orthorhombic MnMoBr₅ (space group #20)
functional: r2SCAN+U+rVV10
density: 4.43 g/cc

ErAgTe2 (space group P3m1)
functional: optB86b-vdW
atomic volume: 30.9 Å³/atom

tetragonal MgIn₂F₄ (space group #139)
functional: HSE
computed band gap: 3.26 eV

cubic Fe₃Pt (space group #223)
functional: GGA-PBE
formation energy per atom: -0.09 eV per atom

MnNiGa (space group P-62m)
functional: r²SCAN
density: 7.61 g/cc
E_compound − E_competing phases: 82 meV per atom
cohesive energy Ec: 3.86 eV per atom
Fermi-level density of states: 0.43 per eV per atom

monoclinic phosphorus oxynitride (space group #9)
functional: HSE
atomic volume: 12.8 Å³/atom

orthorhombic Ti₄B₅O (space group #63)
functional: r²SCAN
formation energy per atom: -1.40 eV per atom

LaCoO3 (space group R-3c), ion: H, by: interstitial
functional: the learned potential PET-MAD (on structures that it relaxed and DFT didn't)
ML-potential diffusion barrier for interstitial H: 0.27 eV
MLFF-predicted migration energy Em for 3D diffusion of H_i: 0.36 eV

monoclinic Gd₂Ni₅Cu₈Al₄ (space group #12)
functional: r²SCAN
rigidity modulus: 57 GPa
elastic modulus: 150 GPa

KEuMn2O6 (space group P4/mmm)
functional: HSE
formation energy per atom: -1.99 eV per atom

tetragonal strontium hexafluorosilicate (space group #128)
functional: GGA-PBE
magnetization M: 0.00 Bohr magnetons per atom

(001) triclinic Li₅Nd₄LuSe₂S₈ surface (space group #1), alternate slab termination
functional: r²SCAN
remark: may be polar
surface energy per unit area: 0.77 J/m²

tetragonal LuIr₂GeSi (space group #129)
functional: GGA-PBE
atomic volume: 17.2 Å³/atom

Ge3O4F4 (space group P2/m)
functional: r²SCAN
density: 5.10 g/cc
E_compound − E_competing phases: 32 meV per atom
cohesive energy Ec: 4.52 eV per atom

tetragonal Ac₂NiO₄ (space group #139), double counting: following, kelvin: 600
functional: PBEsol+DMFT at 600 K, paramagnetic
DMFT-calculated electronic gap of the paramagnet: 1.5 eV
largest dynamically screened local magnetic moment along a single axis in the paramagnetic phase (DMFT): 1.8 μ_B
maximum root-mean-square z component of the instantaneous local moment in DMFT: 1.90 μ_B

Ba2LuBiO6 (space group Fm-3m)
functional: DD-RSH-CAM with spin-orbit coupling
computed band gap: 4.60 eV